Computed values

According to r2SCAN, interstitial F at the coincidence interface of tetragonal MoSi2(110) with TiN(001) (one solute atom per 1.06 nm², matched at 6:12 surface cells, rotated by 1.7°, TiN strained by 2.7% and -3.8%) (remark: this method missed its lab check; an idealized interface, with no sites tried inside the TiN) has a free-surface minus interface segregation energy per solute atom (Rice-Wang, negative = embrittling), with the solute on the TiN fracture surface of -2.88 eV and a change in ideal work of separation per unit area on solute segregation, solute remaining on the TiN surface of -0.43 J/m^2.

At the r2SCAN ΔSCF on HSE06 geometries level, an O atom (bonded to 1 Zn at 1.99 Å and 2 In at 2.04 Å; 3.5 Å from the defect's centre; 1.2 Å into the amorphous InGaZnO4 from the interface) at an O vacancy with added H (charge +1; 1.3 Å into the amorphous SiO2 from the interface) in a stack of non-crystalline SiO₂ layer over a non-crystalline InGaZnO₄ underlayer (remark: atoms' shifts narrowly missed their lab check; one small model of the interface; includes a wider rearrangement of the stack; atoms move off their sites; the passivant doesn't stay bonded at the defect; a lower structure may be missing) shows an O 1s XPS peak shift toward higher binding energy from the average position inside the amorphous InGaZnO₄ before the defect is introduced of -0.06 eV.

At the optB88-vdW//rev-vdW-DF2 level, the reaction Ru(chd)(CO)3* → Ru(cyclo[CH2CHCHCHCHCH])(CO)3* + H* on Al-terminated RuAl(100) precovered with 1.2 chd per nm² (1.61 nm² cell, chd: 1,3-cyclohexadiene) (remark: the same calculation in rev-vdW-DF2 missed its lab check on clean surfaces' barriers; it binds differently on the clean surface) shows a ΔE_a,app (covered − clean), with gas-phase reference states of 0.27 eV.

According to r2SCAN, vacancy-mediated migration of Re in palladium silicide (Pd₂Si) (No. 189) (occupying the Pd lattice site, associated with a missing Pd atom) has a Bader charge of Re in the lowest-energy configuration of -0.18 e, a m_Re, lowest-energy state of 0 Bohr magnetons, a relaxation volume in the lowest-energy state of -1.0 Å^3, a nearest rhenium-silicon separation in the lowest-energy state of 2.46 angstrom and a nearest rhenium-palladium separation in the lowest-energy state of 2.89 angstrom.

According to rev-vdW-DF2//r2SCAN+rVV10, a neutral Te atom on P's site in clean GaP(110) (1.25 nm² cell) (remark: r2SCAN+rVV10 missed its lab check; may include the trapping of the dopant's carrier) has an energy change on moving the atom from the sixth layer to the top layer of -1.34 eV, an E_seg(6→2), negative = favourable of -0.42 eV, a ΔE_seg from layer 6 to layer 3, negative when the atom prefers layer 3 of -0.42 eV and a segregation energy to the 4th atomic layer from the 6th (negative = energetically favored) of -0.22 eV.

According to non-spin-polarized r2SCAN+rVV10//rev-vdW-DF2, the reaction Hf(NH3)Cl4* → Hf(HCl)(NH2)Cl3* on HfN(100) (remark: the same calculation in rev-vdW-DF2 missed its lab check; these minima needn't be the lowest) has a forward activation energy from the local minimum immediately preceding the transition state of 0.565 eV and a transition-state energy relative to the local minimum just after it on the reaction path of 0.017 eV.

According to r2SCAN on HSE06 geometries, Pd_Al in corundum (Al₂O₃) (charge -2, spin 1/2, about C1 symmetry, nucleus: O with 3 Al at 1.75 to 1.87 Å and 1 Pd at 2.13 Å, 2.13 Å from the atom with the most spin) has a nuclear quadrupole coupling constant of ¹⁷O of 2.14 MHz and a N↑ − N↓ in the atom's Voronoi cell of 0.017 electrons.

At the RPBE level, Ge diffusion along the coincidence interface of Cu(111) with Ti-terminated TiN(111) (matched at 4:3 surface cells, rotated by 30°, TiN strained by -2.4% and -2.4%) (remark: the same calculation in r2SCAN missed its lab check; an idealized interface) shows a segregation energy referenced to the solute's lowest-energy site in bulk Cu (negative values favor segregation) of -0.51 eV.

At the PBEsol ΔSCF on r2SCAN geometries level, an O atom (bonded to 1 Nb at 1.80 Å and 1 Ru at 2.05 Å with an angle of 98°; bonded to the added Nb; 2.1 Å into the amorphous SiO2 from the electrode's outer plane) at Nb on Si's site (2.5 Å into the amorphous SiO2 from the electrode's outer plane) in a stack of Ru(0001)/a-SiO₂/Ru(0001) (+1.1 O/nm²) (remark: atoms' shifts narrowly missed their lab check; one small model of the interface; the oxide's binding energies are probably too high) shows an O 1s BE (vs. E_F, calibrated to one measured line) of 530.22 eV.

According to r2SCAN on PBEsol geometries, randomly placed Y vacancies in Al3Y (P63/mmc) (6.2 per 100 lattice sites, or 25% of the Y sites) (remark: a cell changed shape, which a film might not allow) has a N(E_F) of 0.33 states/(eV atom).

At the RPBE level, fcc Rh symmetric tilt Σ5 (210)/[001] GB with Pd solute (1 solute atom per 0.81 nm²) (remark: the same calculation in r2SCAN missed its lab check) shows an E_seg,min (from a bulk Rh substitutional site, negative if bound) of -0.40 eV.

At the rev-vdW-DF2 level, SiH₂Cl₂* → SiH₂Cl* + Cl* on W-precovered, Si-terminated tetragonal WSi₂(112) (18.5 W/nm²) (1.24 nm² surface supercell) (remark: this method missed its lab check on clean surfaces' barriers; the layer is metastable; only an estimate, as no saddle converged; it binds differently on the clean surface; further bonds break past the saddle) shows a ΔE_a,app (covered − clean), with gas-phase reference states of -3.89 eV.

According to HSE06-D3(BJ)//r2SCAN+rVV10, the reaction O-SnCl3* + H2O → O-SnCl2(OH)* + HCl (co-reactant's ligand exchange; following O-H* + SnCl4 → O-SnCl3* + HCl; the grafted Sn is bonded to one O of the surface) on OH-terminated α-cristobalite SiO₂(101) with 4.9 OH nm⁻² as single silanols (1.63 nm² surface cell) has a theoretical initial band gap E_g of the thin slab with its surface states of 5.32 eV, a top of the slab's occupied states referenced to vacuum before the step of -8.92 eV, a vacuum-referenced LUMO level of the slab prior to the reaction of -3.60 eV, a theoretical E_LUMO − E_HOMO of the thin slab in the TS configuration (surface states counted) of 5.57 eV, a theoretical thin-slab E_g including surface states after reaction and desorption of any gaseous byproduct of 5.74 eV and an E_HOMO (slab, vs. vacuum, after reaction, any gas product removed) of -9.03 eV.

At the r2SCAN with HSE06 band edges level, Si_Ba in rhombohedral BaTiO₃ (No. 160) shows a zero-phonon line (ZPL) for hole capture at q = 0 of 3.10 eV, a Franck–Condon shift for hole capture at charge 0 of 1.18 eV, an average phonon energy ⟨ħω⟩ for hole trapping at a defect of charge 0 of 68 meV, a Huang–Rhys factor S (lower bound, hole capture, q = 0) of 17.4, a classical barrier ΔE_b for non-radiative hole capture in the 0 charge state of 0.78 eV and a luminescence band width at room temperature for capture of a hole by the defect with charge 0 of 0.72 eV.

At the r2SCAN+rVV10 level, polar orthorhombic (Pca21) Hf0.5Zr0.5O2 with Ca on 6.25% of the cation sites and Ta on 12.5% of the cation sites (stress-free, one quasi-random Hf13Zr13Ta4Ca2O64 cell, single domain, axis 1 the long one and 3 along the polarization as counted from fluorite) (remark: not checked against measurements) shows an elastic constant C44 of 88 GPa, an elastic constant C55 of 88 GPa and an elastic constant C66 of 126 GPa.

At the r2SCAN+rVV10//rev-vdW-DF2 level, the reaction Al(Cp)* → Al* + (Cp)* on Al-terminated D023-ZrAl3(110) (remark: this method puts whole depositions too far uphill) shows an energy of reaction with all species adsorbed separately of 0.01 eV.